Calculated properties

Task: estimate the a learned potential, which relaxed it where DFT didn't result for RuReO6 (R-3).
Answer: volume, as a learned potential alone relaxes it 11.71 Å³ per atom, formation energy, as a learned potential alone relaxes it -1.106 eV per atom and energy above rivals, as a learned potential alone relaxes it 143 meV per atom

Q: What does a learned potential, which relaxed it where DFT didn't give for orthorhombic intermetallic NaPdIn (Cmcm)?
A: The volume, as a learned potential alone relaxes it is 24.13 Å³ per atom, the formation energy, as a learned potential alone relaxes it is -0.340 eV per atom and the energy above rivals, as a learned potential alone relaxes it is 88 meV per atom.

Q: What does a learned potential, which relaxed it where DFT didn't give for Li2OsO4 (I41md)?
A: The volume, as a learned potential alone relaxes it is 9.22 Å³ per atom, the formation energy, as a learned potential alone relaxes it is -1.540 eV per atom and the energy above rivals, as a learned potential alone relaxes it is 32 meV per atom.

Task: estimate the a learned potential, which relaxed it where DFT didn't result for monoclinic B<sub>2</sub>Cd<sub>2</sub>Na<sub>4</sub>O<sub>7</sub> (C2).
Answer: volume, as a learned potential alone relaxes it 12.79 Å³ per atom, formation energy, as a learned potential alone relaxes it -1.981 eV per atom and energy above rivals, as a learned potential alone relaxes it 97 meV per atom

Task: estimate the a learned potential, which relaxed it where DFT didn't result for orthorhombic sodium manganese fluoride NaMnF<sub>3</sub> (Fdd2).
Answer: volume, as a learned potential alone relaxes it 14.16 Å³ per atom, formation energy, as a learned potential alone relaxes it -2.932 eV per atom and energy above rivals, as a learned potential alone relaxes it 68 meV per atom

Task: estimate the the learned potential PET-MAD, at its own relaxed structure and not DFT's result for trigonal lithium copper arsenide Li<sub>3</sub>Cu<sub>6</sub>As (P31m).
Answer: volume, as a learned potential alone relaxes it 14.44 Å³ per atom, formation energy, as a learned potential alone relaxes it -0.117 eV per atom and energy above rivals, as a learned potential alone relaxes it 213 meV per atom

Q: What does a learned potential, which relaxed it where DFT didn't give for TlSrFeO4 (C2/m)?
A: The volume, as a learned potential alone relaxes it is 12.77 Å³ per atom, the formation energy, as a learned potential alone relaxes it is -1.795 eV per atom and the energy above rivals, as a learned potential alone relaxes it is 83 meV per atom.

Q: What does a learned potential, which relaxed it where DFT didn't give for monoclinic EuO<sub>4</sub>S (P2<sub>1</sub>/m)?
A: The volume, as a learned potential alone relaxes it is 12.68 Å³ per atom, the formation energy, as a learned potential alone relaxes it is -2.488 eV per atom and the energy above rivals, as a learned potential alone relaxes it is 39 meV per atom.

Task: estimate the the learned potential PET-MAD, at its own relaxed structure and not DFT's result for rhombohedral calcium aluminum oxide CaAl<sub>2</sub>O<sub>4</sub> (R-3m).
Answer: volume, as a learned potential alone relaxes it 10.89 Å³ per atom, formation energy, as a learned potential alone relaxes it -3.251 eV per atom and energy above rivals, as a learned potential alone relaxes it 71 meV per atom

Q: What does the learned potential PET-MAD, at its own relaxed structure and not DFT's give for monoclinic rubidium gold titanium telluride RbAuTiTe<sub>3</sub> (P2<sub>1</sub>/m)?
A: The volume, as a learned potential alone relaxes it is 30.78 Å³ per atom, the formation energy, as a learned potential alone relaxes it is -0.805 eV per atom and the energy above rivals, as a learned potential alone relaxes it is 17 meV per atom.

Task: estimate the a learned potential, which relaxed it where DFT didn't result for tetragonal hafnium titanium arsenide Hf<sub>3</sub>TiAs<sub>2</sub> (P4<sub>2</sub>/mmc).
Answer: volume, as a learned potential alone relaxes it 18.06 Å³ per atom, formation energy, as a learned potential alone relaxes it -0.914 eV per atom and energy above rivals, as a learned potential alone relaxes it 59 meV per atom

Task: estimate the a learned potential, which relaxed it where DFT didn't result for BaIn2Te4 (I-4).
Answer: volume, as a learned potential alone relaxes it 37.29 Å³ per atom, formation energy, as a learned potential alone relaxes it -0.883 eV per atom and energy above rivals, as a learned potential alone relaxes it 63 meV per atom

Task: estimate the a learned potential, which relaxed it where DFT didn't result for Ti2V7C6 (R-3).
Answer: volume, as a learned potential alone relaxes it 10.52 Å³ per atom, formation energy, as a learned potential alone relaxes it -0.554 eV per atom and energy above rivals, as a learned potential alone relaxes it 68 meV per atom

Q: What does a learned potential, which relaxed it where DFT didn't give for LuB2C4 (Pbam)?
A: The volume, as a learned potential alone relaxes it is 9.64 Å³ per atom, the formation energy, as a learned potential alone relaxes it is -0.187 eV per atom and the energy above rivals, as a learned potential alone relaxes it is 191 meV per atom.

Q: What does a learned potential, which relaxed it where DFT didn't give for orthorhombic GeLiLuO<sub>4</sub> (I2<sub>1</sub>2<sub>1</sub>2<sub>1</sub>)?
A: The volume, as a learned potential alone relaxes it is 11.13 Å³ per atom, the formation energy, as a learned potential alone relaxes it is -2.802 eV per atom and the energy above rivals, as a learned potential alone relaxes it is 73 meV per atom.

Task: estimate the a learned potential, which relaxed it where DFT didn't result for orthorhombic intermetallic LaScPt<sub>2</sub> (Cmcm).
Answer: volume, as a learned potential alone relaxes it 20.91 Å³ per atom, formation energy, as a learned potential alone relaxes it -1.148 eV per atom and energy above rivals, as a learned potential alone relaxes it 41 meV per atom

Task: estimate the the learned potential PET-MAD, at its own relaxed structure and not DFT's result for hexagonal intermetallic HfTaTc<sub>4</sub> (P6<sub>3</sub>mc).
Answer: volume, as a learned potential alone relaxes it 16.19 Å³ per atom, formation energy, as a learned potential alone relaxes it -0.278 eV per atom and energy above rivals, as a learned potential alone relaxes it 144 meV per atom

Task: estimate the a learned potential, which relaxed it where DFT didn't result for orthorhombic potassium platinum arsenide K<sub>2</sub>PtAs<sub>2</sub> (Cmmm).
Answer: volume, as a learned potential alone relaxes it 26.77 Å³ per atom, formation energy, as a learned potential alone relaxes it -0.440 eV per atom and energy above rivals, as a learned potential alone relaxes it 83 meV per atom

Task: estimate the a learned potential, which relaxed it where DFT didn't result for monoclinic rubidium silver titanium fluoride RbAgTiF<sub>7</sub> (P2<sub>1</sub>).
Answer: volume, as a learned potential alone relaxes it 15.07 Å³ per atom, formation energy, as a learned potential alone relaxes it -2.736 eV per atom and energy above rivals, as a learned potential alone relaxes it 25 meV per atom

Task: estimate the the learned potential PET-OMATPES, at its own relaxed structure and not DFT's result for hexagonal intermetallic Eu<sub>2</sub>Ni<sub>3</sub>Os (P6<sub>3</sub>/mmc).
Answer: volume, as a learned potential alone relaxes it 16.56 Å³ per atom, formation energy, as a learned potential alone relaxes it -0.066 eV per atom and energy above rivals, as a learned potential alone relaxes it 67 meV per atom

Task: estimate the the learned potential PET-OMATPES, at its own relaxed structure and not DFT's result for U11N9 (I4/mmm).
Answer: volume, as a learned potential alone relaxes it 15.10 Å³ per atom, formation energy, as a learned potential alone relaxes it -1.352 eV per atom and energy above rivals, as a learned potential alone relaxes it 36 meV per atom

Q: What does the learned potential PET-MAD, at its own relaxed structure and not DFT's give for monoclinic Cs<sub>2</sub>O<sub>7</sub>Sb<sub>4</sub> (C2)?
A: The volume, as a learned potential alone relaxes it is 23.03 Å³ per atom, the formation energy, as a learned potential alone relaxes it is -1.465 eV per atom and the energy above rivals, as a learned potential alone relaxes it is 66 meV per atom.

Task: estimate the a learned potential, which relaxed it where DFT didn't result for KCu4As2 (Pnma).
Answer: volume, as a learned potential alone relaxes it 18.97 Å³ per atom, formation energy, as a learned potential alone relaxes it -0.097 eV per atom and energy above rivals, as a learned potential alone relaxes it 115 meV per atom

Q: What does the learned potential PET-OMATPES, at its own relaxed structure and not DFT's give for tetragonal sodium europium gold silicide NaEuAu<sub>5</sub>Si<sub>3</sub> (P4mm)?
A: The volume, as a learned potential alone relaxes it is 19.70 Å³ per atom, the formation energy, as a learned potential alone relaxes it is -0.389 eV per atom and the energy above rivals, as a learned potential alone relaxes it is 47 meV per atom.